First-principles data

crystal  space group  system  theory  result  experimental value
AgAlI4  I41/a  -  r²SCAN+rVV10  density 4.68 g/cm³; energy above competing phases -28 meV/atom; cohesive energy 2.73 eV/atom  -
CrB-type HfNi  -  -  DFT-r2SCAN  density 12.32 g/cm³; cohesive energy 6.01 eV/atom; states at Fermi level 0.561 per eV per atom  -
Zn3WO6  R3  -  r²SCAN+U  density 7.36 g/cm³; energy above competing phases 58 meV/atom  -
LaTh  P4/mmm  -  DFT-r2SCAN  density 9.11 g/cm³; energy above competing phases 65 meV/atom; cohesive energy 4.86 eV/atom; states at Fermi level 1.57 per eV per atom  -
ZnAl  R-3m  -  DFT-r2SCAN  density 5.07 g/cm³; energy above competing phases 21 meV/atom; cohesive energy 2.51 eV/atom; states at Fermi level 0.32 per eV per atom  -
K2Sn2O3  I213  -  DFT-r2SCAN  density 4.13 g/cm³; energy above competing phases -54 meV/atom; cohesive energy 3.96 eV/atom  K2Sn2O3 (rhombohedral, R-3m): density = 3.98 g/cm³
TaH2  P63mc  -  DFT-r2SCAN  density 13.19 g/cm³; energy above competing phases -7 meV/atom; states at Fermi level 0.21 per eV per atom  -
Cu2SO4  P-421c  -  r²SCAN+D4  density 4.25 g/cm³; energy above competing phases 108 meV/atom  Cu2SO4 (Fddd): density = 3.605 g/cm³
LiPdSi  F-43m  -  DFT-r2SCAN  density 5.05 g/cm³; energy above competing phases 244 meV/atom; cohesive energy 3.77 eV/atom; states at Fermi level 0.43 per eV per atom  -
TlPt2S3  P-3m1  -  r²SCAN+rVV10  density 8.98 g/cm³; energy above competing phases -34 meV/atom; cohesive energy 4.50 eV/atom  -
BaSrYH7  Cm  -  r²SCAN+rVV10  density 3.83 g/cm³; energy above competing phases 48 meV/atom; cohesive energy 3.14 eV/atom  -
Ba2Pt  Pa-3  -  DFT-r2SCAN  density 6.53 g/cm³; energy above competing phases 58 meV/atom; cohesive energy 3.92 eV/atom; states at Fermi level 0.41 per eV per atom  -
V2O5  P-4m2  non-spin-polarized  DFT-r2SCAN  density 3.43 g/cm³; cohesive energy 5.83 eV/atom  V2O5 (Pmmn): cohesive energy = 5.56 eV per atom; V2O5 (rhombic, Pmmn): density = 3.357 g/cm³ (291 K)
YCo5  P6/mmm  -  DFT-r2SCAN  density 7.72 g/cm³; energy above competing phases 24 meV/atom; cohesive energy 4.70 eV/atom; states at Fermi level 1.35 per eV per atom  density = 7.6 g/cm³ (X-ray density)
NaLaSnSe4  Pmc21  -  r²SCAN+rVV10  density 5.31 g/cm³; energy above competing phases 56 meV/atom; cohesive energy 4.11 eV/atom  -
LiCdSb2  P4/mmm  -  DFT-r2SCAN  density 6.42 g/cm³; cohesive energy 2.01 eV/atom; states at Fermi level 0.474 per eV per atom  -
CaCu2Te2  P-3m1  -  r²SCAN+rVV10  density 5.99 g/cm³; energy above competing phases 88 meV/atom; cohesive energy 3.82 eV/atom  -
NaCaCu2Sb2  P-3m1  -  DFT-r2SCAN  density 4.98 g/cm³; energy above competing phases 38 meV/atom; cohesive energy 3.18 eV/atom; states at Fermi level 0.28 per eV per atom  -
BiTaO4  P2/c  -  DFT-r2SCAN  density 9.43 g/cm³; cohesive energy 6.00 eV/atom  BiTaO4 (phase not stated): density = 9.149 g/cm³ (from XRD lattice parameters)
Tl(CN)2  I41/a  -  DFT-r2SCAN  density 4.02 g/cm³; energy above competing phases 574 meV/atom; cohesive energy 4.81 eV/atom  -
HfTi4Ta  P6/mmm  -  DFT-r2SCAN  density 8.42 g/cm³; cohesive energy 5.47 eV/atom; states at Fermi level 0.911 per eV per atom  -
Rb4UO5  I4/m  -  DFT-r2SCAN  density 4.62 g/cm³; cohesive energy 4.66 eV/atom  -
HgSnF6  R-3  -  DFT-r2SCAN  density 5.91 g/cm³; energy above competing phases -32 meV/atom; cohesive energy 3.42 eV/atom  -
Ta5SnH4  P-4m2  -  DFT-r2SCAN  density 14.22 g/cm³; energy above competing phases 130 meV/atom; cohesive energy 5.30 eV/atom; states at Fermi level 0.38 per eV per atom  -
Zr2Ni2InSb  P-4m2  -  r²SCAN+rVV10  density 7.88 g/cm³; energy above competing phases -107 meV/atom; cohesive energy 5.25 eV/atom  -
KCuTe2  P4/mbm  -  r²SCAN+rVV10  density 4.80 g/cm³; energy above competing phases 67 meV/atom; cohesive energy 3.03 eV/atom  -
Sc2Ni4Pd2B  P4/mmm  -  DFT-r2SCAN  density 7.87 g/cm³; energy above competing phases 29 meV/atom; cohesive energy 5.15 eV/atom; states at Fermi level 0.54 per eV per atom  -
HgZnS2  Pmc21  -  r²SCAN+rVV10  density 6.17 g/cm³; energy above competing phases 33 meV/atom; cohesive energy 2.72 eV/atom  -
AlOI  Pca21  -  optB86b-vdW  density 4.13 g/cm³; energy above competing phases 75 meV/atom  -
Li2RhAl  Fm-3m  -  DFT-r2SCAN  density 4.72 g/cm³; cohesive energy 3.29 eV/atom; states at Fermi level 0.309 per eV per atom  -
LiGaCl4  I-4  -  DFT-r2SCAN  density 2.24 g/cm³; energy above competing phases -45 meV/atom; cohesive energy 3.21 eV/atom  -
K2SnF6  P-3m1  -  DFT-r2SCAN  density 3.76 g/cm³; energy above competing phases -68 meV/atom; cohesive energy 4.13 eV/atom  -